Task: estimate the PBEsol on r2SCAN geometries result for one impact of a neutral 25 eV Ar atom on initially bare TiN(100), after adding 8.4 Cl per nm² (perpendicular incidence, path 1.36 Å from Cl lying 2.2 Å above the top and 1.01 Å from N lying 0.3 Å below the top, slab temperature 0 K) (remark: not checked against measurements; one trajectory, not a mean).
Answer: energy of the relaxed post-impact slab and all outgoing species at rest, relative to the initial slab plus the isolated projectile 0.77 eV

Q: What does PBEsol on r2SCAN geometries give for one impact of a neutral 25 eV H atom on adsorbate-free buckled-dimer Si(100)-p(2×2) surface (0 K slab, normal-incidence trajectory whose line lies 1.79 Å from one Si at the top and 0.84 Å from another Si 1.4 Å under the top) (remark: not checked against measurements; the pseudopotentials make the closest collision's repulsion too low; a longer run might end differently; one trajectory, not a mean; too near zero to tell its sign)?
A: The energy of the relaxed post-impact slab and all outgoing species at rest, relative to the initial slab plus the isolated projectile is 0.17 eV.

Q: What does r2SCAN+rVV10 on r2SCAN geometries give for one impact of a neutral 5 eV Cl atom on amorphous Si3N4 with NH2 and NH (rearranged configuration) (incident along the normal, aimed at a point 0.1 Å from the highest Si atom, on a line that passes 0.60 Å from H 0.7 Å above the top and 0.66 Å from N at the top, slab at 0 K) (remark: not checked against measurements; one trajectory, not a mean; a learned potential made the glass)?
A: The net reaction energy of the Cl impact, relaxed slab with Cl and all ejecta at rest, against the untouched slab and free projectile is -1.88 eV.

Q: What does r²SCAN give for one impact of a neutral 25 eV He atom on bare W(100) (incident along the normal, on a line that passes 1.86 Å from W at the top and 1.91 Å from W at the top, slab at 0 K) (remark: not checked against measurements; one trajectory, not a mean)?
A: The net reaction energy of the He impact, relaxed slab with He and all ejecta at rest, against the untouched slab and free projectile is 6.21 eV.

Q: What does RPBE on r2SCAN geometries give for one impact of a neutral 50 eV Ar atom on amorphous SiO2 with free OH at a surface density of 1.4 groups/nm² (incidence at 30° to the normal, projectile path 1.65 Å from O 0.6 Å under the surface top and 1.90 Å from Si 1.2 Å under the surface top, 0 K slab) (remark: not checked against measurements; one trajectory, not a mean; a learned potential made the glass)?
A: The energy of the relaxed post-impact slab and all outgoing species at rest, relative to the initial slab plus the isolated projectile is 4.57 eV.

Task: estimate the RPBE on r2SCAN geometries result for one impact of a neutral 25 eV Kr atom on GaN(0001) with an Cl to top-Ga ratio of 3:4 (perpendicular incidence, path 1.42 Å from Cl lying 1.8 Å above the top and 0.16 Å from Ga lying 0.1 Å below the top, slab temperature 0 K) (remark: not checked against measurements; one trajectory, not a mean; too near zero to tell its sign).
Answer: energy of the relaxed post-impact slab and all outgoing species at rest, relative to the initial slab plus the isolated projectile 0.03 eV

Task: estimate the r2SCAN+rVV10 on r2SCAN geometries result for one impact of a neutral 50 eV Ne atom on bare monoclinic HfO2(-111) slab (incidence along the surface normal, lateral distance 0.80 Å to the O atom 1.2 Å below the top and 1.59 Å to the Hf atom 1.2 Å below the top, slab temperature 0 K) (remark: not checked against measurements; one trajectory, not a mean).
Answer: net reaction energy of the Ne impact, relaxed slab with Ne and all ejecta at rest, against the untouched slab and free projectile 3.67 eV

Q: What does PBEsol on r2SCAN geometries give for one impact of a neutral 50 eV Ar atom on clean Cu(111) surface (normal incidence, impact line 1.39 Å from one top Cu atom and 1.43 Å from another top Cu atom, slab at 0 K) (remark: not checked against measurements; a longer run might end differently; one trajectory, not a mean)?
A: The energy of the relaxed post-impact slab and all outgoing species at rest, relative to the initial slab plus the isolated projectile is 2.24 eV.

Q: What does r2SCAN+rVV10 on r2SCAN geometries give for one impact of a neutral 75 eV Ar atom on clean Ru(0001) surface (incidence angle 0° from the normal, aiming point displaced 0.1 Å from the centre of the widest gap between the outermost atoms, closest approach of the incident line 1.46 Å to one topmost Ru and 1.58 Å to another, substrate temperature 0 K) (remark: not checked against measurements; a longer run might end differently; not converged with the k-mesh; one trajectory, not a mean)?
A: The energy of the relaxed post-impact slab and all outgoing species at rest, relative to the initial slab plus the isolated projectile is 3.71 eV.